Formula; Space group; System; Theory; Result
SrBe(OH)4; Cc, #9; -; HSE06; theoretical minimum direct energy gap 6.55 eV
Cs2AgBr4; Cmmm, #65; ISPIN = 1; HSEsol; "theoretical minimum direct energy gap 0.45 eV; crystal density 4.51 g/cc"
Na2PtS2; Cmc21, #36; -; HSEsol; "theoretical minimum direct energy gap 2.80 eV; crystal density 5.15 g/cc; energy above the convex hull of competing phases -36 meV/atom"
PbMnO3; R-3; -; r2SCAN+U+rVV10; theoretical minimum direct energy gap 2.00 eV